[r²SCAN] amorphous In-Zn oxide (In:Zn = 2:1), O atom (bonded to 1 In and 3 Zn; 3.11 Å from the defect) at interstitial H (charge +1; as a hydroxyl; nearest metals Zn at 2.4 Å, Zn at 2.5 Å, In at 2.6 Å, Zn at 2.6 Å and Zn at 3.0 Å) (remark: such values missed their lab check; a learned potential made the glass): oxygen-17 quadrupolar coupling C_Q = 2.05 MHz, η (EFG) = 0.71
[LAK on r²SCAN geometries] non-crystalline In–Ga–Zn oxide with [In]:[Ga]:[Zn] = 2:3:1, O atom (bonded to 2 In and 1 Zn; 2.89 Å from the defect) at interstitial H (charge -1; as H on metal; nearest metals Zn at 1.6 Å, Ga at 1.7 Å, Ga at 3.2 Å, Ga at 3.5 Å and Zn at 3.6 Å) (remark: such values missed their lab check; a learned potential made the glass; usually not the lowest form at this charge): oxygen-17 quadrupolar coupling C_Q = 4.53 MHz
[HSE06 on r²SCAN geometries] amorphous Ga-Zn oxide (Ga:Zn = 1:1), O atom (bonded to 3 Ga; 3.16 Å from the defect) at interstitial H (charge +1; as a hydroxyl; nearest metals Ga at 2.4 Å, Zn at 2.6 Å, Zn at 2.6 Å, Ga at 2.6 Å and Zn at 2.7 Å) (remark: such values missed their lab check; a learned potential made the glass): oxygen-17 quadrupolar coupling C_Q = 6.32 MHz
[r²SCAN] amorphous In-Zn oxide (In:Zn = 5:1), O atom (bonded to 4 In; 2.88 Å from the defect) at an O vacancy holding two H (charge 0; as two H on metals; the missing O was bonded to 3 In; nearest metals In at 1.8 Å, In at 2.3 Å, In at 2.4 Å, In at 3.1 Å and In at 3.3 Å) (remark: such values missed their lab check; a learned potential made the glass): oxygen-17 quadrupolar coupling C_Q = 2.07 MHz, η (EFG) = 0.54
[HSE06 on r²SCAN geometries] non-crystalline In–Ga–Zn oxide with [In]:[Ga]:[Zn] = 3:2:1, O atom (bonded to 3 Ga; 3.56 Å from the defect) at an O vacancy (charge 0; the missing O was bonded to 3 In; nearest metals In at 1.7 Å, In at 2.0 Å, In at 2.3 Å, Ga at 3.0 Å and Ga at 3.5 Å) (remark: such values missed their lab check; a learned potential made the glass): oxygen-17 quadrupolar coupling C_Q = 5.68 MHz
[LAK on r²SCAN geometries] amorphous In-Zn oxide (In:Zn = 1:5), O atom (bonded to 1 In and 3 Zn; 3.33 Å from the defect) at an O vacancy (charge +2; the missing O was bonded to 4 Zn; nearest metals Zn at 2.1 Å, Zn at 2.4 Å, Zn at 2.5 Å, Zn at 3.1 Å and Zn at 3.2 Å) (remark: such values missed their lab check; a learned potential made the glass; includes a lasting rearrangement of the glass): oxygen-17 quadrupolar coupling C_Q = 1.27 MHz
[LAK on r²SCAN geometries] amorphous indium gallium oxide with an atomic In:Ga ratio of 2:1, O atom (bonded to 2 In and 1 Ga; 2.72 Å from the defect) at interstitial H (charge -1; as H on metal; nearest metals Ga at 1.6 Å, In at 2.1 Å, In at 2.6 Å, In at 3.2 Å and In at 3.5 Å) (remark: such values missed their lab check; a learned potential made the glass; usually not the lowest form at this charge): oxygen-17 quadrupolar coupling C_Q = 4.74 MHz
[HSE06 on r²SCAN geometries] amorphous In-Zn oxide (In:Zn = 1:1), O atom (bonded to 2 In and 2 Zn; 3.82 Å from the defect) at an O vacancy with one H 2.0 Å away (charge -1; as H on metal; the missing O was bonded to 3 In and 1 Zn; the metals nearest to the vacant site are Zn at 1.5 Å, In at 2.0 Å, In at 2.3 Å, In at 2.8 Å and In at 3.0 Å) (remark: such values missed their lab check; a learned potential made the glass; it may ionize in a larger cell; metals trap two of the electrons, and in HSE06 such forms are almost never as stable as charge +1): oxygen-17 quadrupolar coupling C_Q = -3.74 MHz
[HSE06 on r²SCAN geometries] amorphous indium gallium oxide with an atomic In:Ga ratio of 3:1, O atom (bonded to 3 In and 1 Ga at 1.89 to 2.28 Å), defect-free, quenched sample 5 (remark: such values missed their lab check; a learned potential made the glass): oxygen-17 quadrupolar coupling C_Q = 1.76 MHz
[LAK on r²SCAN geometries] non-crystalline In–Ga–Zn oxide with [In]:[Ga]:[Zn] = 1:1:2, O atom (bonded to 2 In and 2 Zn; 3.64 Å from the defect) at interstitial H (charge +1; as a hydroxyl; nearest metals Zn at 2.4 Å, Zn at 2.6 Å, Zn at 2.8 Å, Ga at 2.9 Å and In at 3.0 Å) (remark: such values missed their lab check; a learned potential made the glass; includes a lasting rearrangement of the glass): oxygen-17 quadrupolar coupling C_Q = 2.44 MHz
[r²SCAN] amorphous In-Ga oxide (In:Ga = 1:5), O atom (bonded to 1 In and 2 Ga; 3.05 Å from the defect) at an O vacancy (charge +2; the missing O was bonded to 1 In and 2 Ga; nearest metals Ga at 2.1 Å, Ga at 2.3 Å, In at 2.4 Å, Ga at 3.1 Å and Ga at 3.2 Å) (remark: such values missed their lab check; a learned potential made the glass; includes a lasting rearrangement of the glass): oxygen-17 quadrupolar coupling C_Q = 5.07 MHz, η (EFG) = 0.38
[HSE06 on r²SCAN geometries] amorphous In-Ga-Zn oxide (In:Ga:Zn = 4:1:1), O atom (bonded to 3 In; 3.90 Å from the defect) at an O vacancy holding one H (charge -1; as H on metal; the missing O was bonded to 4 In; nearest metals In at 1.8 Å, In at 2.1 Å, In at 2.5 Å, In at 2.5 Å and Ga at 3.4 Å) (remark: such values missed their lab check; a learned potential made the glass; it may ionize in a larger cell; metals trap two of the electrons, and in HSE06 such forms are almost never as stable as charge +1): oxygen-17 quadrupolar coupling C_Q = 4.96 MHz
[r²SCAN] amorphous form of In2O3, O atom (bonded to 4 In; 3.01 Å from the defect) at an O vacancy (charge +2; the missing O was bonded to 4 In; nearest metals In at 2.4 Å, In at 2.4 Å, In at 2.4 Å, In at 2.5 Å and In at 3.1 Å) (remark: such values missed their lab check; a learned potential made the glass): oxygen-17 quadrupolar coupling C_Q = 0.55 MHz, η (EFG) = 0.37
[LAK on r²SCAN geometries] amorphous gallium zinc oxide with an atomic Ga:Zn ratio of 2:1, O atom (bonded to 2 Ga and 2 Zn; 3.49 Å from the defect) at an O vacancy holding two H (charge +2; as one H on metal and a hydroxyl; the missing O was bonded to 2 Ga and 2 Zn; nearest metals Ga at 1.7 Å, Ga at 2.3 Å, Zn at 2.4 Å, Zn at 2.5 Å and Ga at 3.5 Å) (remark: such values missed their lab check; a learned potential made the glass): oxygen-17 quadrupolar coupling C_Q = 3.31 MHz
[r²SCAN] amorphous gallium zinc oxide with an atomic Ga:Zn ratio of 5:1, O atom (bonded to 3 Ga; 2.80 Å from the defect) at interstitial H (charge -1; as H on metal; nearest metals Ga at 1.6 Å, Zn at 1.9 Å, Ga at 3.0 Å, Ga at 3.2 Å and Ga at 3.2 Å) (remark: such values missed their lab check; a learned potential made the glass; usually not the lowest form at this charge): oxygen-17 quadrupolar coupling C_Q = 5.54 MHz, η (EFG) = 0.38
[r²SCAN] amorphous Ga-Zn oxide (Ga:Zn = 1:5), O atom (bonded to 2 Ga and 1 Zn; 2.70 Å from the defect) at an O vacancy holding one H (charge +1; as H on metal; the missing O was bonded to 2 Ga and 1 Zn; nearest metals Ga at 1.9 Å, Ga at 2.0 Å, Zn at 2.6 Å, Zn at 3.0 Å and Zn at 3.4 Å) (remark: such values missed their lab check; a learned potential made the glass): oxygen-17 quadrupolar coupling C_Q = 4.97 MHz, η (EFG) = 0.72
[r²SCAN] amorphous indium gallium oxide with an atomic In:Ga ratio of 1:1, O atom (bonded to 2 In and 1 Ga; 2.66 Å from the defect) at an O vacancy (charge 0; the missing O was bonded to 1 In and 2 Ga; nearest metals Ga at 1.5 Å, Ga at 1.7 Å, In at 2.3 Å, In at 3.5 Å and In at 3.6 Å) (remark: such values missed their lab check; a learned potential made the glass): oxygen-17 quadrupolar coupling C_Q = 6.01 MHz, η (EFG) = 0.44
[LAK on r²SCAN geometries] non-crystalline In–Ga–Zn oxide with [In]:[Ga]:[Zn] = 2:1:2, O atom (bonded to 2 In and 1 Zn; 3.63 Å from the defect) at interstitial H (charge +1; as a hydroxyl; nearest metals Zn at 2.4 Å, Zn at 2.5 Å, Zn at 2.5 Å, In at 2.6 Å and In at 3.0 Å) (remark: such values missed their lab check; a learned potential made the glass; includes a lasting rearrangement of the glass): oxygen-17 quadrupolar coupling C_Q = 4.94 MHz
[r²SCAN] non-crystalline In–Ga–Zn oxide with [In]:[Ga]:[Zn] = 2:1:1, O atom (bonded to 2 In and 1 Ga; to 2 In, 1 Ga and 1 Zn without the defect; 2.45 Å from the defect) at an O vacancy (charge +2; the missing O was bonded to 1 In, 2 Ga and 1 Zn; nearest metals Ga at 2.1 Å, Ga at 2.3 Å, In at 2.7 Å, Ga at 3.0 Å and Zn at 3.0 Å) (remark: such values missed their lab check; a learned potential made the glass; includes a lasting rearrangement of the glass): oxygen-17 quadrupolar coupling C_Q = 5.21 MHz, η (EFG) = 0.42
[LAK on r²SCAN geometries] non-crystalline In–Ga–Zn oxide with [In]:[Ga]:[Zn] = 10:1:1, O atom (bonded to 3 In; 2.70 Å from the defect) (the higher in coupling of 2 such) at an O vacancy with one H 2.1 Å away (charge -1; as H on metal; the missing O was bonded to 3 In and 1 Zn; the metals nearest to the vacant site are In at 1.6 Å, In at 1.8 Å, Zn at 2.4 Å, In at 2.8 Å and In at 3.5 Å) (remark: such values missed their lab check; a learned potential made the glass; it may ionize in a larger cell; metals trap two of the electrons, and in HSE06 such forms are almost never as stable as charge +1): oxygen-17 quadrupolar coupling C_Q = 5.42 MHz
[r²SCAN] amorphous indium zinc oxide with an atomic In:Zn ratio of 1:3, O atom (bonded to 1 In and 3 Zn; 2.96 Å from the defect) at an O vacancy holding one H (charge +1; as H on metal; the missing O was bonded to 1 In and 3 Zn; nearest metals Zn at 1.8 Å, In at 2.1 Å, Zn at 2.5 Å, Zn at 2.6 Å and Zn at 2.9 Å) (remark: such values missed their lab check; a learned potential made the glass): oxygen-17 quadrupolar coupling C_Q = 3.98 MHz, η (EFG) = 0.73
[HSE06 on r²SCAN geometries] amorphous In-Ga-Zn oxide (In:Ga:Zn = 1:3:6), O atom (bonded to 1 Ga and 3 Zn at 1.82 to 2.04 Å), defect-free, quenched sample 6 (remark: such values missed their lab check; a learned potential made the glass): oxygen-17 quadrupolar coupling C_Q = -3.21 MHz
[HSE06 on r²SCAN geometries] non-crystalline In–Ga–Zn oxide with [In]:[Ga]:[Zn] = 1:3:2, O atom (bonded to 3 Ga; 3.17 Å from the defect) at an O vacancy holding one H (charge -1; as H on metal; the missing O was bonded to 2 Ga and 1 Zn; nearest metals Ga at 1.5 Å, Ga at 1.7 Å, Zn at 2.3 Å, Ga at 3.2 Å and Ga at 3.3 Å) (remark: such values missed their lab check; a learned potential made the glass; metals trap two of the electrons, and in HSE06 such forms are almost never as stable as charge +1): oxygen-17 quadrupolar coupling C_Q = 4.87 MHz
[LAK on r²SCAN geometries] amorphous In-Ga-Zn oxide (In:Ga:Zn = 3:1:1), O atom (bonded to 2 Ga and 1 Zn; 2.88 Å from the defect) at an O vacancy holding one H (charge -1; as H on metal; the missing O was bonded to 2 In and 2 Zn; nearest metals Zn at 1.7 Å, Zn at 1.9 Å, In at 2.4 Å, Zn at 2.5 Å and Ga at 3.2 Å) (remark: such values missed their lab check; a learned potential made the glass; it may ionize in a larger cell; metals trap two of the electrons, and in HSE06 such forms are almost never as stable as charge +1; includes a lasting rearrangement of the glass): oxygen-17 quadrupolar coupling C_Q = 4.11 MHz
[r²SCAN] amorphous In-Ga-Zn oxide (In:Ga:Zn = 5:1:3), O atom (bonded to 2 In and 1 Ga; 3.95 Å from the defect) at an O vacancy with one H 2.5 Å away (charge -1; as H on metal; the missing O was bonded to 3 In and 1 Zn; the metals nearest to the vacant site are In at 1.6 Å, In at 1.8 Å, Zn at 2.7 Å, In at 2.7 Å and In at 3.3 Å) (remark: such values missed their lab check; a learned potential made the glass; metals trap two of the electrons, and in HSE06 such forms are almost never as stable as charge +1): oxygen-17 quadrupolar coupling C_Q = 5.77 MHz, η (EFG) = 0.51
[r²SCAN] amorphous indium gallium oxide with an atomic In:Ga ratio of 1:2, O atom (bonded to 3 Ga; 2.44 Å from the defect) at an O vacancy with one H 4.3 Å away (charge +1; as H on metal; the missing O was bonded to 1 In and 2 Ga; the metals nearest to the vacant site are Ga at 1.9 Å, In at 2.0 Å, Ga at 2.3 Å, In at 2.9 Å and Ga at 3.5 Å) (remark: such values missed their lab check; a learned potential made the glass): oxygen-17 quadrupolar coupling C_Q = 3.61 MHz, η (EFG) = 0.67
[HSE06 on r²SCAN geometries] non-crystalline In–Ga–Zn oxide with [In]:[Ga]:[Zn] = 1:4:1, O atom (bonded to 3 Ga; to 1 In and 2 Ga without the defect; 2.43 Å from the defect) at interstitial H (charge -1; as a hydroxyl; nearest metals Ga at 2.4 Å, Ga at 2.7 Å, In at 2.8 Å, In at 3.0 Å and Ga at 3.1 Å) (remark: such values missed their lab check; a learned potential made the glass; metals trap two of the electrons, and in HSE06 such forms are almost never as stable as charge +1): oxygen-17 quadrupolar coupling C_Q = 2.52 MHz
[HSE06 on r²SCAN geometries] amorphous indium zinc oxide with an atomic In:Zn ratio of 1:2, O atom (bonded to 1 In and 3 Zn; 2.61 Å from the defect) at an O vacancy holding one H (charge +1; as H on metal; the missing O was bonded to 1 In and 3 Zn; nearest metals Zn at 1.9 Å, Zn at 2.0 Å, In at 2.3 Å, Zn at 2.6 Å and Zn at 3.4 Å) (remark: such values missed their lab check; a learned potential made the glass): oxygen-17 quadrupolar coupling C_Q = 1.98 MHz
[HSE06 on r²SCAN geometries] a-InGaZnO4 (low density, 5.24 g/cc), O atom (bonded to 1 In, 1 Ga and 1 Zn; to 1 In, 1 Ga and 2 Zn without the defect; 2.75 Å from the defect) at an O vacancy with one H 3.1 Å away (charge -1; as H on metal; the missing O was bonded to 1 In, 2 Ga and 1 Zn; the metals nearest to the vacant site are Zn at 1.6 Å, In at 2.0 Å, Ga at 2.3 Å, In at 3.2 Å and Ga at 3.4 Å) (remark: such values missed their lab check; a learned potential made the glass; it may ionize in a larger cell; metals trap two of the electrons, and in HSE06 such forms are almost never as stable as charge +1): oxygen-17 quadrupolar coupling C_Q = 5.38 MHz
[LAK on r²SCAN geometries] amorphous form of Ga2O3, O atom (neighbours Ga at 1.82 Å (which has 4 O), Ga at 1.84 Å (5 O), Ga at 2.34 Å (4 O); 2.8 Å from the defect) at an O vacancy (charge 0; the missing O was bonded to 3 Ga; nearest metals Ga at 1.7 Å, Ga at 1.7 Å, Ga at 2.1 Å, Ga at 3.1 Å and Ga at 3.2 Å) (remark: such values missed their lab check; a learned potential made the glass; the sign means little, as η is near 1): oxygen-17 quadrupolar coupling C_Q = 4.34 MHz, η (EFG) = 0.91
[r²SCAN] amorphous Ga-Zn oxide (Ga:Zn = 1:2), O atom (bonded to 1 Ga and 3 Zn at 1.84 to 2.34 Å), defect-free, quenched sample 4 (remark: such values missed their lab check; a learned potential made the glass): oxygen-17 quadrupolar coupling C_Q = -2.72 MHz, η (EFG) = 0.68
[HSE06 on r²SCAN geometries] non-crystalline In–Ga–Zn oxide with [In]:[Ga]:[Zn] = 3:1:2, O atom (bonded to 3 In and 1 Zn; 2.69 Å from the defect) at an O vacancy with one H 2.1 Å away (charge -1; as H on metal; the missing O was bonded to 3 In; the metals nearest to the vacant site are In at 1.8 Å, In at 2.1 Å, In at 2.5 Å, In at 3.7 Å and In at 3.7 Å) (remark: such values missed their lab check; a learned potential made the glass; the structure isn't a minimum in HSE06; it may ionize in a larger cell; metals trap two of the electrons, and in HSE06 such forms are almost never as stable as charge +1): oxygen-17 quadrupolar coupling C_Q = 0.94 MHz